[TM] Y₃Sb₂Se (P3̄m1): density of states within about 0.2 eV of the Fermi level = 0.292 states/eV per atom